Computed values

Crystal	Symmetry	Theory	Result
Al1 Cu1 Ho1	P6̄2m	r2SCAN	volume 18.6 Å³/atom
Fe1 Ga3 Sc1	Pm3̄m	r2SCAN	shear modulus 57 GPa; Young's modulus 143 GPa
Y3InN2	P63/mmc	r2SCAN	formation energy -1.47 eV/atom
(331)-oriented Hf1 Ru2 Sc1 surface	Fm3̄m	r²SCAN+rVV10	surface energy 2.83 J/m2